* bare Ru(0001), reaction [C2H3N3]* + Ru(tmm)(CO)3 → [C2H3N3]Ru(tmm)(CO)2* + CO (Ru(tmm)(CO)3 = tricarbonyl(trimethylenemethane)ruthenium) at a full inhibitor layer of 1,2,4-triazole (bound by triazole → C2H3N3*; 3.8 per nm²), less one molecule per cell,, 1.57 nm² cell: rev-vdW-DF2//r2SCAN+rVV10 (remark: not checked against measurements; the top may be a constrained point on the way into the layer) TS energy relative to separated reactants -0.21 eV